DFT (r2SCAN) gives As on Ga's site with added H near the interface of Al2O3 on As-terminated In0.5Ga0.5As(001) (5.5 Å into the In0.5Ga0.5As from interface 1, the upper As-terminated (001) face of In0.5Ga0.5As against Al2O3) (remark: one site in one model; shallow levels aren't counted; the passivant doesn't stay bonded at the defect) a stable charge state for E_F from E_V to E_C in In0.5Ga0.5As of 1 e.